{"compound": "2H-WS2", "system": "carbon replacing sulfur, 2H, expt. lattice, q = 0, defect point group C_3v", "method": "GGA-PBEsol", "average C–W bond length over 3 bonds to the defect C [Å]": 2.021}